Calculated properties

Formula, Space group, Case, Method, Remark, Integrated spin magnetization in the atom's Voronoi volume [electrons]
diamond cubic silicon, -, "substitutional tantalum atom, charge 0, spin 1/2, about D2d symmetry, nucleus: Si with 4 Si at 2.36 Å, 8.04 Å from the atom with the most spin, mean of 8 alike", PBEsol on HSE06 geometries, -, 0.002
baddeleyite-type hafnia, -, "silicon at the hafnium position, charge +1, spin 1/2, about C1 symmetry, nucleus: Si with 5 O at 1.71 to 1.88 Å, part of the defect, 2.76 Å from the atom with the most spin", r²SCAN on HSE06 geometries, -, -0.007
4H-silicon carbide, P6_3mc, "pair made of boron at the carbon position and interstitial hydrogen, 4H polytype, charge -1, spin 1/2, on the quasi-cubic site of C, about Cs symmetry, nucleus: Si with 1 H at 1.68 Å, 3 C at 1.87 to 1.90 Å and 1 B at 1.98 Å, 1.68 Å from the atom with the most spin", DD-PBE0 on HSE06 geometries, this charge is never the stable one, 0.049
low quartz (silicon dioxide), -, "pair made of arsenic at the silicon position and carbon at the oxygen position, charge 0, spin 1/2, about C1 symmetry, nucleus: Si with 3 O at 1.60 to 1.63 Å and 1 C at 1.85 Å, 1.85 Å from the atom with the most spin", DD-PBE0 on HSE06 geometries, -, 0.023